Relaxed structures from a DFT study of B on Ga's site at the Ga core of the 90° Shockley partial in GaAs (F-43m)

They can include metastable forms and reference structures, such as a clean host or a free molecule. Learned potentials proposed many of the starting structures, and made any amorphous part.

The defect in the dipole's cell (As288BGa287), relaxed in r2SCAN:
576
Lattice="19.6274 -19.6999 0.0151 21.968 19.6999 -0.0305 0 0 16.0337" pbc="T T T"
Ga 22.734 -15.997 0.009
As 15.681 -13.529 0.01
As 22.627 -13.539 0.007
Ga 18.003 -12.706 0.012
As 10.981 -10.249 0.022
As 17.969 -10.245 0.009
Ga 20.29 -9.432 0.006
As 20.325 -6.973 0.007
As 27.202 -6.993 -0.001
Ga 22.642 -6.152 0.003
Ga 29.509 -6.213 0.017
Ga 8.598 -6.109 0.018
Ga 15.704 -6.132 0.003
As 29.563 -3.753 0.012
As 8.508 -3.65 0.017
As 22.764 -3.691 0.001
Ga 3.812 -2.865 0.014
Ga 18.192 -2.865 0
Ga 25.084 -2.864 -0.007
As 18.532 -0.422 0.001
Ga 1.112 0.415 0.018
As 35.446 2.827 0.004
As 21.13 2.87 -0.005
Ga 23.462 3.707 -0.006
Ga 37.76 3.713 -0.012
As 30.6 6.106 0.031
As 16.702 6.175 0.001
As 23.578 6.162 -0.003
Ga 18.995 6.984 -0.006
Ga 25.909 6.976 0.002
Ga 32.938 6.961 0
As 19.016 9.43 0
As 25.946 9.438 -0.002
Ga 14.426 10.186 0.018
Ga 21.313 10.261 -0.009
Ga 28.272 10.264 0.01
As 21.277 12.716 -0.011
As 28.249 12.729 -0.006
Ga 16.684 13.453 -0.012
Ga 23.581 13.543 -0.013
As 23.473 15.998 -0.022
Ga 18.847 16.794 -0.021
As 3.457 -0.414 0.072
Ga 7.921 0.4 0.056
Ga 30.583 3.62 0.085
As 14.402 12.627 0.064
Ga 31.872 -3.022 0.214
Ga 13.847 0.679 0.208
As 32.429 -0.631 0.724
Ga 11.637 0.613 1.318
As 34.723 -0.62 1.741
As 12.242 -3.557 1.849
Ga 12.179 -6.041 1.942
As 28.79 -0.479 1.948
Ga 24.323 0.426 1.932
As 10.963 2.932 1.903
Ga 6.533 3.748 1.939
Ga 13.202 3.819 1.881
Ga 8.706 7.008 1.945
As 16.987 -16.815 2.011
Ga 19.293 -15.983 2.015
As 19.172 -13.53 2.013
As 26.051 -13.511 1.984
Ga 14.473 -12.74 2.017
Ga 21.479 -12.714 2.009
As 14.467 -10.257 2.01
As 21.44 -10.258 2.008
As 28.309 -10.263 1.985
Ga 30.628 -9.546 1.981
Ga 9.817 -9.384 2.03
Ga 16.802 -9.426 2.016
Ga 23.743 -9.432 2.008
As 30.613 -7.11 1.998
As 16.84 -6.957 2.021
As 23.769 -6.98 2.006
As 9.83 -6.892 2.017
Ga 26.075 -6.176 2
Ga 19.178 -6.148 2.013
As 5.026 -3.668 2.026
As 19.305 -3.688 2.018
As 26.166 -3.719 1.998
Ga 35.105 -3.041 2.006
Ga 21.643 -2.856 2.002
Ga 28.471 -2.939 2.012
Ga 14.678 -2.77 1.964
As 21.968 -0.408 1.984
As 15.186 -0.345 2.018
Ga 17.485 0.42 2.024
Ga 39.275 0.431 1.97
As 4.268 2.874 1.989
As 17.647 2.876 1.961
As 24.627 2.873 1.988
Ga 34.156 3.576 2.009
Ga 19.968 3.698 1.98
Ga 27.002 3.669 1.998
As 27.085 6.139 2
As 34.101 6.077 1.996
As 13.271 6.232 1.994
As 20.117 6.151 1.999
Ga 29.434 6.946 2.041
Ga 15.572 6.979 2.005
Ga 22.427 6.984 2
As 15.58 9.414 2.022
As 22.467 9.443 1.998
As 29.462 9.434 2.014
Ga 17.867 10.236 2.006
Ga 24.782 10.271 2
As 17.83 12.684 2.005
As 24.76 12.732 1.995
Ga 20.114 13.522 1.995
Ga 27.079 13.571 2.001
As 20.004 15.976 1.983
Ga 22.285 16.816 1.98
As 21.962 19.274 1.983
Ga 32.891 -6.315 2.11
Ga 7.348 -2.788 2.063
Ga 4.656 0.424 2.062
As 31.706 2.771 2.138
As 32.855 -3.882 2.236
As 7.04 -0.335 2.201
Ga 31.033 0.395 2.453
As 11.762 -0.36 3.638
Ga 11.192 -2.747 3.912
As 38.079 -0.429 3.914
Ga 27.644 0.4 3.904
Ga 35.695 0.415 3.879
As 14.268 2.883 3.915
Ga 9.861 3.804 3.933
As 9.847 6.233 3.942
As 20.454 -16.821 4.014
Ga 22.751 -15.995 4.013
As 15.678 -13.54 4.016
As 22.623 -13.545 4.012
Ga 18.002 -12.713 4.016
Ga 24.915 -12.726 4.004
As 10.981 -10.257 4.027
As 17.971 -10.252 4.016
As 24.869 -10.279 4.005
Ga 27.165 -9.482 3.996
Ga 13.305 -9.379 4.005
Ga 20.292 -9.437 4.013
As 20.327 -6.979 4.012
As 27.161 -7.048 4.003
As 13.323 -6.889 3.983
Ga 29.474 -6.352 4.003
Ga 22.641 -6.152 4.008
Ga 15.677 -6.087 4.016
Ga 8.673 -5.997 4.028
As 29.464 -3.933 3.996
As 36.237 -3.77 4.03
As 22.759 -3.696 4.005
As 15.77 -3.614 4.02
As 8.7 -3.49 4.032
Ga 3.786 -2.876 4.018
Ga 25.074 -2.876 3.999
Ga 18.157 -2.838 4.015
As 3.449 -0.42 4.016
As 25.343 -0.422 3.974
Ga 1.132 0.422 3.994
Ga 14.059 0.413 4.037
Ga 20.86 0.425 4.019
As 28.141 2.826 4.027
As 21.118 2.877 3.987
As 35.419 2.858 3.996
As 7.58 2.996 3.989
Ga 16.563 3.682 3.992
Ga 23.459 3.702 3.988
Ga 37.76 3.702 3.979
As 16.677 6.137 4.009
As 23.587 6.164 3.998
Ga 32.94 6.949 4.009
Ga 12.139 7.008 3.999
Ga 18.975 6.96 4.004
Ga 25.919 6.987 4
As 12.132 9.434 4.006
As 19.009 9.412 4.005
As 25.966 9.457 4
Ga 14.44 10.188 4.035
Ga 21.306 10.25 4.004
Ga 28.298 10.303 4.01
As 21.271 12.706 3.999
As 28.306 12.787 3.999
Ga 16.688 13.479 4.017
Ga 23.572 13.533 3.996
As 23.457 15.987 3.987
Ga 18.852 16.818 3.98
As 18.512 -0.395 4.069
Ga 30.565 3.612 4.133
As 30.594 6.099 4.073
As 14.423 12.617 4.076
Ga 31.671 -3.051 4.24
Ga 8.075 0.607 4.292
As 31.154 -0.645 4.769
Ga 10.312 0.597 5.33
As 28.851 -0.633 5.761
As 34.778 -0.481 5.927
Ga 39.256 0.421 5.93
As 10.943 2.92 5.91
As 16.97 -16.822 6.016
Ga 19.287 -15.995 6.02
As 19.165 -13.539 6.022
As 26.046 -13.505 6.025
Ga 14.51 -12.696 6.019
Ga 21.475 -12.724 6.02
As 21.435 -10.267 6.018
As 28.31 -10.262 6.002
As 14.485 -10.227 6.007
Ga 30.613 -9.492 6.027
Ga 9.816 -9.388 6.031
Ga 16.814 -9.407 6.016
Ga 23.737 -9.445 6.009
As 30.606 -7.062 6.037
As 23.758 -6.995 6.012
As 9.827 -6.897 6.03
As 16.847 -6.942 6.011
Ga 26.063 -6.206 6.01
Ga 19.185 -6.142 6.013
Ga 12.174 -6.044 6.008
As 26.129 -3.76 6.01
As 5 -3.697 6.016
As 19.31 -3.686 6.009
As 12.228 -3.558 6.006
Ga 28.431 -3.041 5.985
Ga 21.647 -2.858 6.009
Ga 35.079 -2.946 6.017
Ga 7.307 -2.809 6.016
As 21.976 -0.41 6.017
Ga 24.296 0.439 5.997
As 4.24 2.876 6.014
As 17.676 2.869 6.009
As 24.595 2.885 6.006
Ga 13.23 3.713 5.968
Ga 19.994 3.687 6.003
Ga 26.959 3.697 6
Ga 34.235 3.692 6.038
Ga 6.503 3.755 6.019
As 20.117 6.146 6.007
As 13.259 6.16 5.987
As 27.071 6.159 6.013
As 34.155 6.156 6.011
Ga 8.71 7 5.963
Ga 15.555 6.957 6.015
Ga 22.427 6.976 6.003
Ga 29.416 6.974 6.048
As 15.575 9.398 6.037
As 22.466 9.434 6.005
As 29.455 9.451 6.022
Ga 17.868 10.22 6.01
Ga 24.781 10.257 6.004
As 17.84 12.666 6.009
As 24.751 12.717 5.999
Ga 20.117 13.529 6.001
Ga 27.066 13.549 5.997
As 20.007 15.988 5.989
Ga 22.29 16.828 5.99
As 21.983 19.288 5.968
Ga 32.9 -6.297 6.091
Ga 14.638 -2.764 6.056
As 6.753 -0.4 6.1
Ga 4.474 0.413 6.057
Ga 17.32 0.425 6.072
As 32.868 -3.862 6.171
As 14.927 -0.314 6.194
As 31.907 2.823 6.151
Ga 32.55 0.439 6.459
As 10.199 -0.386 7.639
Ga 10.814 -2.771 7.915
As 25.502 -0.421 7.936
Ga 27.896 0.414 7.896
Ga 35.931 0.39 7.883
Ga 9.879 3.769 7.93
As 20.444 -16.823 8.031
Ga 22.74 -15.996 8.035
As 15.682 -13.528 8.027
As 22.628 -13.539 8.025
Ga 18.004 -12.704 8.027
Ga 24.909 -12.679 8.016
As 10.981 -10.247 8.038
As 17.97 -10.242 8.023
As 24.882 -10.236 8.016
Ga 13.315 -9.407 8.016
Ga 20.291 -9.43 8.021
Ga 27.187 -9.44 8.006
As 20.324 -6.971 8.021
As 27.204 -6.993 8.017
As 13.354 -6.932 7.992
Ga 22.643 -6.151 8.017
Ga 29.512 -6.22 8.041
Ga 8.595 -6.111 8.036
Ga 15.699 -6.114 8.024
As 29.565 -3.758 8.031
As 36.228 -3.797 8.004
As 8.503 -3.654 8.038
As 15.82 -3.651 8.026
As 22.763 -3.69 8.015
Ga 3.814 -2.861 8.034
Ga 18.185 -2.857 8.021
Ga 25.084 -2.864 8.008
As 18.522 -0.413 8.024
As 38.227 -0.436 7.965
Ga 1.116 0.418 8.043
Ga 20.843 0.426 8.004
As 35.448 2.828 8.02
As 7.636 2.879 8.001
As 21.109 2.876 8.023
As 28.177 2.855 7.979
As 14.342 3.014 8.046
Ga 16.625 3.749 8.022
Ga 23.448 3.707 8.015
Ga 37.762 3.713 8.004
As 30.6 6.107 8.046
As 9.842 6.202 7.961
As 16.708 6.184 8.021
As 23.575 6.162 8.014
Ga 12.139 6.973 7.988
Ga 18.999 6.991 8.014
Ga 25.906 6.975 8.018
Ga 32.938 6.962 8.016
As 12.136 9.403 8.003
As 19.022 9.437 8.018
As 25.944 9.437 8.015
Ga 14.43 10.199 8.041
Ga 21.319 10.265 8.01
Ga 28.27 10.263 8.028
As 21.281 12.72 8.007
As 28.246 12.728 8.011
Ga 16.687 13.461 8.007
Ga 23.584 13.546 8.005
As 23.476 16.002 7.995
Ga 18.849 16.799 7.996
As 3.461 -0.41 8.104
Ga 7.911 0.397 8.083
Ga 30.582 3.62 8.1
As 14.405 12.639 8.084
Ga 31.873 -3.023 8.232
Ga 13.885 0.631 8.285
As 32.429 -0.632 8.74
Ga 11.645 0.606 9.323
As 34.723 -0.62 9.758
As 12.239 -3.554 9.875
Ga 24.323 0.426 9.948
As 10.97 2.926 9.918
As 16.986 -16.815 10.029
Ga 19.293 -15.983 10.033
As 19.172 -13.529 10.029
As 26.049 -13.502 10.005
Ga 14.473 -12.74 10.032
Ga 21.479 -12.713 10.026
As 14.467 -10.257 10.026
As 21.441 -10.258 10.023
As 28.309 -10.261 10.007
Ga 30.628 -9.544 10.034
Ga 9.817 -9.384 10.047
Ga 16.802 -9.426 10.03
Ga 23.743 -9.432 10.022
As 30.612 -7.108 10.032
As 16.84 -6.956 10.034
As 23.77 -6.98 10.021
As 9.83 -6.892 10.034
Ga 26.075 -6.176 10.018
Ga 19.179 -6.148 10.028
Ga 12.179 -6.039 9.962
As 5.031 -3.662 10.045
As 19.306 -3.688 10.032
As 26.167 -3.719 10.013
Ga 35.105 -3.041 10.025
Ga 21.643 -2.856 10.017
Ga 28.472 -2.939 10.029
Ga 14.673 -2.761 10.016
As 28.79 -0.48 9.963
As 21.968 -0.408 10
Ga 39.274 0.432 9.989
As 4.266 2.876 10.026
As 24.627 2.873 10.002
Ga 34.156 3.576 10.024
Ga 19.976 3.699 10.037
Ga 27.002 3.669 10.012
Ga 6.525 3.76 9.99
As 27.085 6.139 10.016
As 34.101 6.077 10.011
As 13.269 6.236 10.014
As 20.12 6.153 10.02
Ga 8.705 7.01 9.96
Ga 15.572 6.98 10.026
Ga 22.429 6.986 10.019
As 15.58 9.415 10.042
As 22.468 9.445 10.018
As 29.462 9.434 10.031
Ga 17.868 10.237 10.023
Ga 24.784 10.273 10.018
As 17.831 12.685 10.023
As 24.762 12.735 10.013
Ga 20.115 13.522 10.012
Ga 27.081 13.575 10.019
As 20.005 15.976 10
Ga 22.285 16.817 9.998
As 21.96 19.274 10.003
Ga 32.891 -6.314 10.133
Ga 7.352 -2.778 10.088
As 15.187 -0.334 10.117
Ga 4.673 0.427 10.094
Ga 17.488 0.423 10.056
As 17.658 2.878 10.053
Ga 13.204 3.822 10.064
Ga 29.434 6.946 10.057
As 7.067 -0.32 10.249
As 31.706 2.771 10.153
As 32.855 -3.88 10.256
Ga 31.033 0.395 10.468
As 11.759 -0.36 11.656
Ga 11.189 -2.746 11.939
As 38.075 -0.432 11.931
Ga 27.645 0.402 11.919
Ga 35.692 0.414 11.896
As 20.448 -16.822 12.035
Ga 22.742 -15.994 12.04
As 15.677 -13.54 12.032
As 22.621 -13.543 12.031
Ga 18.001 -12.714 12.031
Ga 24.912 -12.721 12.025
As 10.982 -10.259 12.044
As 17.971 -10.254 12.029
As 24.866 -10.275 12.024
Ga 27.162 -9.482 12.015
Ga 13.305 -9.382 12.022
Ga 20.292 -9.439 12.027
As 20.328 -6.981 12.026
As 27.159 -7.048 12.022
As 13.324 -6.893 12
Ga 29.471 -6.345 12.028
Ga 22.641 -6.153 12.023
Ga 15.681 -6.1 12.035
Ga 8.674 -6.001 12.045
As 29.462 -3.928 12.017
As 36.235 -3.775 12.049
As 22.761 -3.697 12.019
As 15.779 -3.633 12.045
Ga 3.786 -2.875 12.036
Ga 25.075 -2.876 12.014
Ga 18.163 -2.845 12.035
As 3.45 -0.42 12.035
As 25.345 -0.423 11.989
Ga 1.131 0.421 12.013
Ga 20.869 0.42 12.04
As 28.144 2.827 12.04
As 21.143 2.871 12.019
As 35.417 2.858 12.013
As 7.629 3.032 12.028
Ga 23.476 3.703 12.01
Ga 37.757 3.701 11.995
Ga 9.932 3.81 11.977
As 16.678 6.137 12.028
As 9.847 6.237 11.957
As 23.592 6.164 12.016
Ga 12.155 6.945 12.048
Ga 32.94 6.948 12.025
Ga 18.976 6.96 12.023
Ga 25.923 6.988 12.018
As 12.142 9.388 12.047
As 19.006 9.41 12.023
As 25.968 9.458 12.017
Ga 21.304 10.249 12.022
Ga 28.299 10.303 12.027
As 21.27 12.704 12.016
As 28.307 12.787 12.016
Ga 16.685 13.472 12.036
Ga 23.571 13.533 12.013
As 23.456 15.987 12.004
Ga 18.849 16.814 11.997
As 8.701 -3.495 12.051
As 18.521 -0.404 12.092
Ga 14.023 0.47 12.115
Ga 30.567 3.612 12.148
Ga 16.507 3.691 12.064
As 30.595 6.099 12.089
Ga 14.436 10.178 12.058
As 14.421 12.609 12.097
As 14.153 2.981 12.211
Ga 31.669 -3.049 12.259
Ga 8.127 0.656 12.347
As 31.154 -0.643 12.786
Ga 10.398 0.685 13.373
As 28.851 -0.627 13.778
As 34.776 -0.483 13.944
Ga 39.251 0.419 13.945
As 11.197 3.025 13.931
As 16.963 -16.824 14.033
Ga 19.278 -15.995 14.037
As 19.162 -13.539 14.039
As 26.046 -13.499 14.044
Ga 14.509 -12.698 14.036
Ga 21.472 -12.722 14.037
As 21.432 -10.266 14.035
As 28.31 -10.263 14.018
As 14.485 -10.23 14.023
Ga 30.616 -9.501 14.046
Ga 9.817 -9.391 14.048
Ga 16.817 -9.417 14.032
Ga 23.733 -9.444 14.027
As 16.853 -6.956 14.027
As 23.755 -6.994 14.03
As 9.829 -6.9 14.047
Ga 26.061 -6.205 14.027
Ga 12.175 -6.051 14.025
Ga 19.189 -6.149 14.03
As 26.127 -3.759 14.027
As 5.003 -3.696 14.032
As 19.318 -3.695 14.026
As 12.231 -3.565 14.023
Ga 28.427 -3.034 14.002
Ga 21.653 -2.863 14.026
Ga 35.078 -2.948 14.034
Ga 7.311 -2.809 14.03
As 21.987 -0.417 14.034
Ga 24.304 0.438 14.014
As 4.249 2.878 14.03
As 17.689 2.862 14.026
As 24.612 2.883 14.024
B 13.213 3.747 13.974
Ga 20.004 3.686 14.021
Ga 26.97 3.698 14.018
Ga 6.511 3.763 14.039
As 13.246 5.898 13.996
As 20.119 6.145 14.024
As 27.074 6.159 14.03
As 34.154 6.154 14.028
Ga 15.508 6.882 14.032
Ga 8.712 6.999 13.98
Ga 22.43 6.975 14.02
As 22.467 9.433 14.022
As 29.456 9.451 14.039
Ga 17.843 10.186 14.027
Ga 24.782 10.257 14.021
As 17.827 12.641 14.026
As 24.751 12.717 14.016
Ga 20.106 13.515 14.018
Ga 27.068 13.549 14.014
As 20.001 15.978 14.005
Ga 22.284 16.821 14.006
As 21.976 19.283 13.981
As 30.607 -7.069 14.055
Ga 32.899 -6.299 14.108
Ga 14.641 -2.782 14.072
As 6.774 -0.396 14.105
Ga 4.487 0.415 14.067
Ga 17.322 0.418 14.088
Ga 34.234 3.691 14.055
Ga 29.418 6.974 14.065
As 15.546 9.342 14.053
As 32.867 -3.864 14.189
As 14.928 -0.336 14.217
As 31.907 2.823 14.168
Ga 32.549 0.44 14.476
As 10.212 -0.371 15.65
As 14.206 3.088 15.772
Ga 10.82 -2.763 15.925
Ga 27.897 0.415 15.915
Ga 35.929 0.389 15.899
Ga 9.949 3.775 15.913
As 20.44 -16.825 16.043
Ga 24.908 -12.677 16.034
As 24.878 -10.235 16.034
Ga 13.315 -9.412 16.032
Ga 27.184 -9.441 16.021
As 13.356 -6.939 16.008
As 36.226 -3.803 16.02
As 15.831 -3.676 16.03
As 25.505 -0.421 15.955
As 38.225 -0.439 15.982
Ga 20.851 0.421 16.016
As 7.692 2.882 15.986
As 28.181 2.855 16
Ga 16.542 3.746 15.975
As 9.84 6.202 15.979
Ga 12.157 6.901 15.97
As 12.147 9.35 15.995
